Simulation summary

formula; symmetry; system; theory; remark; result
ScTiCo4; F-43m; on the lattice of ScHfCo4; DFT-r2SCAN; doubtful; "density of states within about 0.2 eV of the Fermi energy 0.868 states/eV per atom; spin polarization P close to the Fermi level -30.29 %; largest single-site spin moment (m_max) 1.512 μ_B"
WMoIrRh; Pmmm; -; DFT-HSE06; -; "density of states within about 0.2 eV of the Fermi energy 0.363 states/eV per atom; mean carrier speed at the Fermi energy 8.848 10⁵ m/s"
CdGa; P-6m2; -; DFT-r2SCAN; doubtful; mean carrier speed at the Fermi energy 12.53 10⁵ m/s
MgScNO; P4/mmm; +2.4% uniaxial strain along [001], other dimensions held; DFT-PBEsol; -; calculated Eg^dir 0.799 eV
PtRhAl2; I4/mmm; -; PET-OMat-S (machine-learned potential); -; formation energy -1.01 eV per atom
ordered In0.5Ga0.5Bi; P-4m2; -; DFT (LDA); -; volume per atom 34.2 Å³/atom
ordered Sn0.5Ge0.5S0.5Se1.5; P3m1; -; BEEF-vdW; -; volume per atom 26.8 Å³/atom
Sr2FeO3; Immm; -; PET-OMat-S (machine-learned potential); without LO-TO splitting; ω_max(Γ) 541 cm⁻¹
Sr2CuO3; Immm; -2% uniaxial strain along [001]; DFT-r2SCAN; -; lowest optical phonon frequency at Γ (imaginary shown as negative) 123.6 cm⁻¹
In2PtAg; P4/mmm; -; DFT-r2SCAN; doubtful; mean carrier speed at the Fermi energy 8.874 10⁵ m/s
BaCuSi2P3; P21/m; -; DFT-r2SCAN; without LO-TO splitting; ω_max(Γ) 516 cm⁻¹
MgSe2; R-3m; +3.6% biaxial strain in the (0001) plane, other dimensions held; DFT-HSE06; -; "calculated Eg^dir 1.085 eV; E_strain 19.60 meV per atom; mean in-plane stress (negative in compression) 3.255 GPa"